RbBiO2 (C2/c) was studied in DFT-r2SCAN, where its elastic tensor component C11 equals 52.1 GPa, its elastic tensor component C12 equals 15.4 GPa, its elastic tensor component C13 equals 29.4 GPa, its elastic tensor component C22 equals 24.4 GPa, its elastic tensor component C23 equals 19.0 GPa and its elastic tensor component C33 equals 89.1 GPa.
PbSe2 (Pnnm) was studied in r2SCAN+rVV10 (remark: elastically unstable), where its elastic tensor component C11 equals 48.7 GPa, its elastic tensor component C12 equals 42.6 GPa, its elastic tensor component C13 equals 25.7 GPa, its elastic tensor component C22 equals 87.7 GPa, its elastic tensor component C23 equals 31.3 GPa and its elastic tensor component C33 equals 39.4 GPa.
Sr5As2OSe (Cmc21) was studied in r2SCAN+rVV10, where its elastic tensor component C44 equals 16.4 GPa, its elastic tensor component C55 equals 34.9 GPa and its elastic tensor component C66 equals 30.3 GPa.
Within r2SCAN+rVV10, La2Cl5 (P21/m) is found to have an elastic tensor component C11 of 48.1 GPa, an elastic tensor component C12 of 25.0 GPa, an elastic tensor component C13 of 25.0 GPa, an elastic tensor component C22 of 66.7 GPa, an elastic tensor component C23 of 26.6 GPa and an elastic tensor component C33 of 50.5 GPa.